AuScMg2 (space group F-43m, cubic)
functional: GGA-PBEsol
bulk modulus: 74 GPa

AuVNb2 (space group Ama2, orthorhombic)
functional: SevenNet-0 (machine-learned potential)
bulk modulus: 180 GPa

Nb2HfN (space group P4/nmm, tetragonal)
functional: PET-MAD-S 1.6 (machine-learned potential)
bulk modulus: 162 GPa

Zn2HgCdTe4 (space group Amm2, orthorhombic)
functional: GGA-PBEsol
bulk modulus: 46 GPa